OH-terminated amorphous SiO2 (4.1 OH nm⁻²), reaction O-H* + Hf(NMe2)4 → O-Hf(NMe2)3* + HNMe2 (Hf(NMe2)4 = tetrakis(dimethylamido)hafnium) at a full inhibitor layer of octylphosphonic acid (bound by OctPO3H2 + OH* → PC8H18O3* + H2O; 4.1 per nm²), less one molecule per cell,, slab cell with a surface area of 1.45 nm² by ωB97M-V//r²SCAN+rVV10 (remark: not checked against measurements; one patch of a glass that a learned potential made; the reference layer relaxed to a lower form; the slab has a lower form) -> adsorbed-product state energy with respect to the isolated reactants -1.22 eV
TiN(100) (clean surface), reaction MoO2Cl2 → MoO2Cl* + Cl* at a full inhibitor layer of octylphosphonic acid (bound by OctPO3H2 → PC8H18O3* + ½ H2; 5.0 per nm²), less one molecule per cell,, slab cell with a surface area of 1.78 nm² by rev-vdW-DF2//r²SCAN+rVV10 (remark: not checked against measurements; its electronic state is in doubt) -> adsorbed-product state energy with respect to the isolated reactants 0.45 eV
aminated m-HfO2(001) (3.8 μ-NH2 and 3.8 μ-OH per nm²), reaction O-H* + HfCl4 → O-HfCl3* + HCl at a full inhibitor layer of butanethiol (bound by BuSH + NH2* → C4H9S* + NH3; 3.8 per nm²), slab cell with a surface area of 1.06 nm² by HSE06-D3(BJ)//r²SCAN+rVV10 (remark: not checked against measurements; other bonds change too; the slab has a lower form) -> reaction energy to the fully separated products, referenced to the separated reactants -0.25 eV